First-principles data

* Mg₃Ga₃N₅ (P2₁/c, monoclinic): the Wannier-Mott model (on r2SCAN's masses and permittivity) Eb (Wannier-Mott) 0.075 eV, exciton Bohr radius (Wannier-Mott model) 18.5 Å
* Zn₃Al₃N₅ (R3m, rhombohedral): the Wannier-Mott model (on r2SCAN's masses and permittivity) Eb (Wannier-Mott) 0.056 eV, exciton Bohr radius (Wannier-Mott model) 22.7 Å